Relaxed structures from a DFT study of the aqueous equilibrium [Sr(C4H5O6)(H2O)7]⁺ ⇌ [Sr(C4H4O6)(H2O)6] + H2O + H⁺; ligand, in any protonation state: L-tartrate

They can include metastable forms and fragments. Learned potentials proposed many of the starting structures.

A dissolved species (4 C, 19 H, 13 O and 1 Sr atoms, charge +1, singlet), relaxed in B3LYP-D4 in a continuum of water:
37
pbc="F F F"
Sr -0.851 -0.369 1.608
O 3.14 1.199 -4.357
C 2.56 1.343 -3.289
O 2.83 2.324 -2.47
C 1.481 0.334 -2.868
O 1.285 -0.597 -3.909
C 0.115 1.008 -2.522
O -0.934 0.076 -2.697
C 0.077 1.536 -1.079
O -0.907 1.27 -0.361
O 1.078 2.22 -0.691
H 1.853 -0.197 -1.974
H -0.04 1.873 -3.194
O -1.53 -2.745 2.447
O -1.35 -1.728 -0.614
O -2.042 1.396 3.13
O 1.407 -1.259 0.657
O 0.234 -0.808 3.942
O 1.01 1.507 2.011
O -3.442 -0.357 1.194
H 1.842 -0.312 -4.658
H -0.769 -0.382 -3.54
H 2.16 2.331 -1.67
H -2.06 -3.343 1.898
H -0.933 -3.324 2.946
H -0.868 -2.545 -0.804
H -1.187 -1.143 -1.389
H -2.804 1.897 2.8
H -1.523 2.038 3.639
H 1.503 -2.079 0.15
H 2.275 -1.102 1.058
H 0.989 -0.304 4.284
H 0.277 -1.666 4.391
H 1.178 1.901 1.125
H 1.882 1.247 2.344
H -4.104 -0.257 1.895
H -3.831 -0.984 0.566

A dissolved species (4 C, 21 H, 14 O and 1 Sr atoms, charge +1, singlet), relaxed in B3LYP-D4 in a continuum of water:
40
pbc="F F F"
Sr -0.177 1.5 -0.168
O 1.17 -4.783 1.231
C 1.362 -4.249 0.093
O 2.333 -4.47 -0.652
C 0.294 -3.26 -0.437
O 0.806 -2.637 -1.604
C -0.121 -2.155 0.571
O -0.731 -1.085 -0.11
C -1.029 -2.61 1.734
O -0.745 -3.729 2.334
O -1.966 -1.903 2.097
H -0.601 -3.856 -0.699
H 0.786 -1.741 1.037
O 1.061 0.555 1.983
O 0.451 3.332 -1.958
O 2.312 2.504 0.315
O -2.396 2.834 -0.836
O -2.009 0.889 1.677
O -1.343 0.579 -2.385
O 1.698 0.02 -1.309
O -0.413 3.637 1.39
H 1.614 -3.152 -1.818
H -1.562 -1.372 -0.521
H 0.093 -4.233 1.887
H 0.641 0.484 2.853
H 1.809 1.162 2.103
H -0.11 3.515 -2.726
H 1.36 3.429 -2.281
H 3.036 2.156 -0.228
H 2.468 3.46 0.353
H -3.16 2.343 -1.177
H -2.767 3.444 -0.181
H -2.925 1.176 1.556
H -2.051 -0.09 1.769
H -0.915 -0.169 -2.828
H -1.603 1.179 -3.101
H 1.406 -0.906 -1.469
H 2.196 0.278 -2.098
H 0.147 4.417 1.251
H -0.417 3.507 2.351

A dissolved species (4 C, 15 H, 11 O and 1 Sr atoms, charge +1, singlet), relaxed in B3LYP-D4 in a continuum of water:
31
pbc="F F F"
Sr -0.132 -0.772 0.723
O -2.433 0.066 -0.051
C -2.471 0.954 -0.952
O -3.406 1.752 -1.172
C -1.206 1.094 -1.839
O -0.508 -0.148 -1.808
C -0.329 2.224 -1.255
O 0.044 1.817 0.049
C 0.882 2.492 -2.156
O 2.017 1.879 -1.872
O 0.794 3.23 -3.122
H -1.504 1.357 -2.863
H -0.921 3.151 -1.236
O 0.402 -2.863 -0.704
O 2.331 -0.071 0.006
O 1.358 -2.151 2.357
O -1.8 -2.29 1.989
O -0.148 0.688 2.857
H 2.278 -2.389 2.166
H 0.055 -2.988 -1.601
H 2.888 -0.731 -0.437
H -1.605 -3.178 2.325
H -0.22 0.348 3.762
H 1.976 1.242 -1.106
H -0.576 1.558 2.875
H 0.383 2.566 0.562
H 0.546 -3.758 -0.359
H -2.746 -2.303 1.772
H 2.894 0.298 0.707
H 1.024 -2.867 2.919
H 0.13 -0.207 -2.536

A dissolved species (4 C, 17 H, 12 O and 1 Sr atoms, charge +1, singlet), relaxed in B3LYP-D4 in a continuum of water:
34
pbc="F F F"
Sr -0.914 -0.301 -0.314
O 1.486 -1.523 -0.907
C 2.426 -1.099 -0.255
O 3.692 -1.219 -0.613
C 2.235 -0.34 1.055
O 0.971 -0.661 1.604
C 2.249 1.171 0.788
O 1.216 1.479 -0.144
C 2.041 1.957 2.11
O 1.011 2.688 2.155
O 2.904 1.815 3
H 3.059 -0.587 1.74
H 3.233 1.448 0.377
O -1.358 1.254 1.764
O -2.166 1.824 -1.204
O -3.363 -0.744 0.522
O -1.96 -1.629 -2.292
O 0.13 0.611 -2.625
O -1.044 -2.754 0.59
H 3.761 -1.664 -1.481
H 0.99 -1.552 1.985
H 0.792 2.29 0.202
H -0.576 1.819 1.961
H -2.115 1.858 1.753
H -2.994 2.147 -0.818
H -2.251 1.983 -2.156
H -3.796 -0.097 1.101
H -4.054 -1.021 -0.1
H -2.188 -1.221 -3.142
H -2.604 -2.344 -2.173
H 0.872 1.102 -2.23
H 0.548 -0.03 -3.221
H -1.874 -3.255 0.609
H -0.361 -3.404 0.362

A dissolved species with 12 outer waters (4 C, 43 H, 25 O and 1 Sr atoms, charge +1, singlet), relaxed in B3LYP-D4 in a continuum of water:
73
pbc="F F F"
Sr -0.181 0.093 1.021
O 3.923 1.126 -4.606
C 3.266 1.498 -3.642
O 3.483 2.64 -3.044
C 2.154 0.601 -3.086
O 2.04 -0.551 -3.89
C 0.775 1.345 -2.976
O -0.302 0.452 -3.065
C 0.705 2.071 -1.621
O -0.263 1.828 -0.863
O 1.661 2.844 -1.32
H 2.465 0.296 -2.072
H 0.704 2.103 -3.775
O -0.611 -2.316 2.058
O -0.297 -1.493 -1.16
O -1.802 1.969 2.075
O 2.157 -0.723 0.379
O 0.215 0.199 3.64
O 1.637 2.092 1.498
O -2.744 -0.482 0.477
H 2.706 -0.471 -4.6
H -0.48 0.174 -4.005
H 2.786 2.801 -2.291
H -1.182 -2.823 1.443
H -1.137 -2.188 2.88
H 0.542 -1.967 -1.351
H -0.375 -0.849 -1.905
H -2.152 2.536 1.348
H -1.267 2.548 2.659
H 2.406 -1.348 -0.33
H 2.973 -0.386 0.8
H 0.173 1.13 3.94
H -0.517 -0.283 4.088
H 1.766 2.536 0.636
H 2.506 1.686 1.726
H -3.296 -0.294 1.266
H -2.818 -1.446 0.317
O 1.913 -3.305 2.598
H 1.825 -4.097 3.148
H 0.986 -3.025 2.401
O 2.687 -1.007 3.975
H 1.813 -0.553 3.954
H 2.506 -1.863 3.521
O 3.851 0.57 2.127
H 3.541 -0.012 2.874
H 4.776 0.792 2.305
O 2.234 -2.424 -1.844
H 2.523 -3.329 -2.03
H 2.272 -1.937 -2.698
O -2.975 0.692 -2.051
H -2.977 0.296 -1.151
H -2.025 0.807 -2.259
O -1.173 -0.358 -5.442
H -0.754 -1.165 -5.78
H -2.04 -0.652 -5.063
O -1.942 -1.38 4.29
H -2.244 -1.776 5.12
H -2.691 -0.833 3.946
O -2.523 3.273 -0.25
H -3.182 2.726 -0.709
H -1.672 2.904 -0.573
O -2.163 -3.13 -0.118
H -2.518 -3.887 -0.607
H -1.512 -2.679 -0.71
O 0.226 3.009 3.632
H 0.504 3.796 4.122
H 0.864 2.892 2.887
O -3.682 0.273 2.991
H -3.077 1.034 2.795
H -4.515 0.655 3.305
O -3.526 -0.957 -4.16
H -3.383 -0.42 -3.338
H -3.565 -1.878 -3.859
